Calculated properties

| Crystal | Space group | Case | Method | Remark | Result |
|---|---|---|---|---|---|
| La3Rh2C2N3 | I4/mmm | Si substituting for C, 1 in 10 | HSE06 | doubtful: it includes the strain energy of another functional's geometry | energy of substitution -2.29 eV |
| YRu4P12 | Im-3 | S substituting for P, 1 in 24 | r2SCAN+SOC | - | density of states within about 0.4 eV of the Fermi energy 0.148 states/eV per atom |
| rhombohedral AgMgCl3 | R-3 | (11-20) face, d_slab = 6.5 Å | r2SCAN+D4 | - | specific surface energy 0.34 J/m^2 |
| tetragonal GaMn2Ge | I4mm | (100) face, d_slab = 6.8 Å | PBEsol | doubtful | vacuum work function 3.98 eV |
| monoclinic Ni2Hf2Si3 | P2_1/m | - | HSE06 | - | density of states within about 0.4 eV of the Fermi energy 0.270 states/eV per atom |
| tetragonal ordered RuGe0.25Si0.75 | P4/mmm | As replacing Ge, site fraction 1/4 | BEEF-vdW | - | density of states within about 0.4 eV of the Fermi energy 0.227 states/eV per atom |
| tetragonal Ir4Ru | I4/m | (110) face, d_slab = 17.1 Å | r2SCAN | - | calculated band-gap energy 0.00 eV |
| monoclinic Zr2Hf3C2N3 | Cm | neutral Zr vacancy (next to 3 C and 3 N), 30-atom supercell, referenced to the pure elements | TM | doubtful: it includes the strain energy of another functional's geometry | E_form 5.65 eV |
| ZrTi2SnSe8 | C2/m | sheet, 1 layer | r2SCAN+D3(BJ) | - | E_form -1.01 eV/atom |
| tetragonal YLa4Mg3 | P4/mmm | (110) face, d_slab = 10.9 Å | HSEsol | - | calculated band-gap energy 0.00 eV |
| cubic Zn2ZrSc | Fm-3m | (110) face, d_slab = 4.7 Å | LDA | - | specific surface energy 1.60 J/m^2 |
| monoclinic Ni2LaO4 | C2/c | Mg replacing La, site fraction 1/4 | r2SCAN | - | total spin moment m_s of the cell 5 μ_B; largest local magnetic moment (spin contribution) 0.669 μ_B |